Relaxed structures from a DFT study of Y on La's site next to Y on La's site in La2O3 (P-3m1)

They can include metastable forms, forms that only their symmetry keeps from distorting, and reference structures, such as a clean host or a free molecule. Many lattices were held, and may come from another functional. Learned potentials proposed many of the starting structures, and made any amorphous part.

A supercell with the defect (46 La, 72 O and 2 Y atoms, charge +1, net moment 1 μB), relaxed in HSE06:
120
Lattice="0 13.6321 0 11.8057 -6.816 0 0 -6.816 -12.254" pbc="T T T"
O 3.967 -6.817 -12.21
O 7.854 -6.81 -12.22
O 3.943 0.008 -12.215
O 1.988 3.382 -12.217
La 9.833 -7.907 -10.755
La 3.896 -4.594 -10.762
La 0.021 2.327 -10.768
La 7.92 2.257 -10.764
La 2.014 5.647 -10.775
La 5.92 -7.962 -10.735
La 7.802 -4.579 -10.725
La 0.057 -4.468 -10.745
La 9.796 -1.216 -10.747
La 1.986 -1.069 -10.74
La 5.872 -1.141 -10.748
La 3.964 2.263 -10.734
O 9.935 1.085 -10.215
O 7.901 -9.102 -10.101
O 1.933 -5.723 -10.066
O 5.885 -5.692 -10.056
O 9.819 -5.624 -10.117
O 3.902 -2.29 -10.122
O 7.854 -2.297 -10.107
O 0.018 -2.242 -10.128
O 5.951 1.132 -10.094
O 1.975 1.156 -10.079
O 3.966 4.526 -10.074
O 0.007 4.587 -10.072
O 5.926 -7.961 -8.287
O 9.85 -7.91 -8.321
O 3.904 -4.555 -8.289
O 0.007 -4.508 -8.318
O 7.829 -4.539 -8.279
O 11.8 -4.53 -8.299
O 1.967 -1.111 -8.321
O 5.881 -1.138 -8.309
O 9.804 -1.149 -8.324
O 3.968 2.254 -8.283
O 7.941 2.255 -8.341
O 1.995 5.647 -8.275
La 9.82 -5.64 -7.665
La 3.912 -2.281 -7.661
La 11.803 -2.258 -7.652
La 0.002 -2.248 -7.66
La 5.958 1.143 -7.656
La 9.883 1.111 -7.678
La 1.973 1.159 -7.652
La 7.899 4.538 -7.656
La 1.953 7.914 -7.65
La 5.865 -5.698 -7.628
La 7.85 -2.26 -7.636
La 3.961 4.531 -7.64
O 11.78 0.002 -6.19
O 7.878 -6.811 -6.101
O 5.813 -3.361 -6.069
O 9.804 -3.402 -6.132
O 1.937 -3.33 -6.09
O 0.037 -0.009 -6.078
O 3.884 -0.017 -6.06
O 7.878 0.012 -6.147
O 1.966 3.348 -6.087
O 5.978 3.385 -6.142
O 9.879 3.467 -6.113
O 3.942 6.799 -6.119
La 9.842 -7.941 -4.611
La 3.917 -4.506 -4.58
La 7.858 -4.535 -4.615
La 1.918 -1.103 -4.622
La 5.844 -1.142 -4.579
La 9.819 -1.124 -4.609
La 3.918 2.237 -4.603
La 0.015 2.273 -4.609
La 7.867 2.28 -4.597
La 1.984 5.671 -4.592
La 5.909 5.688 -4.604
La 0.003 9.134 -4.61
O 7.847 -2.257 -3.954
O 11.799 -2.269 -3.954
O 9.857 1.154 -3.953
O 3.943 4.519 -3.954
O 1.951 7.947 -3.961
O 5.885 7.965 -3.951
O 9.834 -5.66 -3.945
O 1.96 1.123 -3.867
O 5.906 1.14 -3.94
O 7.884 4.558 -3.932
O 0.007 11.382 -3.871
O 3.829 -2.22 -3.84
O 7.874 -4.544 -2.175
O 9.832 -1.117 -2.169
O 0.044 2.244 -2.157
O 3.874 2.225 -2.159
O 5.892 5.676 -2.165
O 9.894 5.679 -2.155
O 3.923 9.105 -2.155
O 0.01 9.174 -2.165
O 5.873 -1.142 -2.15
O 7.884 2.281 -2.139
O 1.977 5.665 -2.141
O 1.768 -1.017 -1.885
La 9.828 -5.663 -1.558
Y 1.948 1.241 -1.601
Y 11.704 4.52 -1.607
La 3.899 -2.256 -1.452
La 7.857 -2.262 -1.522
La 11.789 -2.28 -1.527
La 5.885 1.137 -1.507
La 9.867 1.163 -1.528
La 3.942 4.506 -1.524
La 7.885 4.566 -1.52
La 1.949 7.974 -1.515
La 5.892 7.958 -1.518
O 0.291 -0.16 -0.249
O 1.945 3.191 -0.065
O 10.007 3.549 -0.078
O 5.887 -3.402 -0.018
O 9.862 -3.402 -0.046
O 5.876 3.372 -0.014
O 7.882 6.796 -0.037
O 0.006 6.869 -0.025
